Simulation summary

Compound  Functional  Result
Σ9(114) boundary in molybdenum with carbon in interstices 1 and 2 and the host atoms at the spacious and tightly packed sites replaced by carbon and sulfur respectively  PET-MAD (a learned potential)  mean segregation energy ΔE_seg per point defect -0.817 eV; volume expansion per unit boundary area 1.78 Å
Cu Σ5(310) grain boundary with S at interstitial site 2  PET-MAD (a learned potential)  mean segregation energy ΔE_seg per point defect -0.665 eV; volume expansion per unit boundary area 1.06 Å
a (10-11) grain boundary in Ru with S in hole 3  PET-MAD (a learned potential)  mean segregation energy ΔE_seg per point defect -0.218 eV; GB energy 0.134 J m-2; volume expansion per unit boundary area 1.04 Å
C-doped Cu Σ11(113) grain boundary with one loose-site substitution and one tight-site vacancy per 4-fold cell  PET-MAD (a learned potential)  mean segregation energy ΔE_seg per point defect 0.202 eV; GB energy 0.945 J m-2; volume expansion per unit boundary area 0.595 Å
vacancy-containing (10-13) GB in Ru (tight site vacant)  PET-MAD (a learned potential)  mean segregation energy ΔE_seg per point defect -0.317 eV; GB energy 2.02 J m-2; volume expansion per unit boundary area 0.515 Å
Ru (20-23) grain boundary with O at interstitial site 3  PET-MAD (a learned potential)  mean segregation energy ΔE_seg per point defect -0.653 eV; GB energy 1.18 J m-2; volume expansion per unit boundary area 0.490 Å
Cu Σ3(111) grain boundary with a vacancy at the tight site  PET-MAD (a learned potential)  mean segregation energy ΔE_seg per point defect -1.18 eV; volume expansion per unit boundary area 0.00315 Å
Ru (11-21) grain boundary with C at interstitial sites 1, 2 and 3  PET-MAD (a learned potential)  mean segregation energy ΔE_seg per point defect -0.204 eV; GB energy 0.215 J m-2; volume expansion per unit boundary area 1.09 Å